DFT results

[HISS] an O vacancy holding one H in amorphous In-Sn oxide (In:Sn = 5:1), mean over sites (remark: a learned potential made the glass; not checked against measurements; leaves out levels buried in the valence band, so may be too shallow; some of its traps are shallow in r2SCAN, and may ionise in a larger cell): filled Kohn-Sham defect level relative to the conduction band minimum (charge -1) = -1.08 eV
[HSE06] H_O in a-InNbO (In:Nb = 5:1), average over sites (remark: a learned potential made the glass; not checked against measurements; leaves out levels buried in the valence band, so may be too shallow; some of its traps are shallow in r2SCAN, and may ionise in a larger cell): filled Kohn-Sham defect level relative to the conduction band minimum (charge -1) = -0.87 eV